| Formula | Space group | Theory | Number of 5d electrons per hafnium atom in filled states | E_F-referenced center of mass of the occupied Hf 5d partial DOS [eV] | Number of 3d electrons per nickel atom in filled states | E_F-referenced center of mass of the occupied Ni 3d partial DOS [eV] | Number of 4d electrons per rhodium atom in filled states | E_F-referenced center of mass of the occupied Rh 4d partial DOS [eV] |
|---|---|---|---|---|---|---|---|---|
| Hf3NiRh2InAl2 | Amm2 | r2SCAN meta-GGA | 2.9 | -2.57 | 8.9 | -2.14 | 8.3 | -3.07 |